Calculated properties

| Formula | System | Theory | Result |
|---|---|---|---|
| gas-phase reaction GeHI3 + HI → GeI4 + H2 | - | ωB97X-D3(BJ) | Ge-H distance (reacting bond in the first reactant) 1.53 Å; Ge-H Mayer bond order (reacting bond in the first reactant) 0.90; Hirshfeld charge on the Ge in the first reactant 0.24 e; H-I distance (reacting bond in the second reactant) 1.61 Å; H-I Mayer bond order (reacting bond in the second reactant) 0.99 |
| transition state in the aqueous oxidation of the Ge-H bond of GeH(SiH3)2-H (a cluster model of SiGe) by ClO⁻ | 3 further explicit waters, etchant at 1 mol/L, one-step oxidation; at this point: Ge-O forms, H-O forms, Ge-H breaks and O-Cl breaks | B3LYP-D4/C-PCM | Ge-H distance (bond to the leaving group) 1.658 Å; magnitude of the imaginary frequency 635 cm-1; Ge-O distance (forming bond) 2.928 Å; angle between the forming bond and the bond to the leaving group 7 degrees |